HSE06 with independent particles, at long wavelengths gives ScSiTe₃ in R3̄, #148 (wavelength: 500) a long-wave refractive index by independent particles on HSE06's bands of 3.09 and a long-wave birefringence by independent particles on HSE06's bands of 0.280.
HSE06 with independent particles, at long wavelengths predicts that BeZnSiTe₄ in I4̄, #82 (wavelength: 193) has a long-wave refractive index by independent particles on HSE06's bands of 2.76 and a long-wave birefringence by independent particles on HSE06's bands of 0.021.
HSE06 with independent particles, at long wavelengths gives CuGa4As3Se2 in I-4m2 (wavelength: 248) a long-wave refractive index by independent particles on HSE06's bands of 2.95 and a long-wave birefringence by independent particles on HSE06's bands of 0.023.
HSE06 with independent particles, at long wavelengths predicts that TlScS2 in P63/mmc (wavelength: 248) has a long-wave refractive index by independent particles on HSE06's bands of 2.68 and a long-wave birefringence by independent particles on HSE06's bands of 0.126.
HSE06 with independent particles, at long wavelengths predicts that ThPb₂S₄ in I4̄2d, #122 (wavelength: 193) has a long-wave refractive index by independent particles on HSE06's bands of 3.07 and a long-wave birefringence by independent particles on HSE06's bands of 0.060.
HSE06 with independent particles, at long wavelengths predicts that TaNaO₂ in P6̄m2, #187 (wavelength: 589) has a long-wave refractive index by independent particles on HSE06's bands of 2.50 and a long-wave birefringence by independent particles on HSE06's bands of 0.775.
HSE06 with independent particles, at long wavelengths predicts that CdHg₂S₃ in C2, #5 (wavelength: 193) has a long-wave refractive index by independent particles on HSE06's bands of 2.39 and a long-wave birefringence by independent particles on HSE06's bands of 0.256.
HSE06 with independent particles, at long wavelengths predicts that hafnium oxysulfide (HfOS) in P2₁3, #198 (wavelength: 193) has a long-wave refractive index by independent particles on HSE06's bands of 2.44 and a long-wave birefringence by independent particles on HSE06's bands of 0.000.
HSE06 with independent particles, at long wavelengths gives MoTl₃BrF₅ in Cm, #8 (wavelength: 193) a long-wave refractive index by independent particles on HSE06's bands of 1.86 and a long-wave birefringence by independent particles on HSE06's bands of 0.029.
HSE06 with independent particles, at long wavelengths predicts that CaLaFeO4 in Cmc21 (wavelength: 193) has a long-wave refractive index by independent particles on HSE06's bands of 2.04 and a long-wave birefringence by independent particles on HSE06's bands of 0.023.
HSE06 with independent particles, at long wavelengths predicts that mercury sulfide (HgS) in P3₁21, #152 (wavelength: 193) has a long-wave refractive index by independent particles on HSE06's bands of 2.37 and a long-wave birefringence by independent particles on HSE06's bands of 0.204. In experiments on HgS (P3121), the refractive index is 2.854 (cinnabar, at 589 nm) and the size of the birefringence is 0.347 (cinnabar, at 589 nm, mean value, natural mineral).
HSE06 with independent particles, at long wavelengths predicts that ZnCaP₂ in P2₁/m, #11 (wavelength: 248) has a long-wave refractive index by independent particles on HSE06's bands of 3.09 and a long-wave birefringence by independent particles on HSE06's bands of 0.150.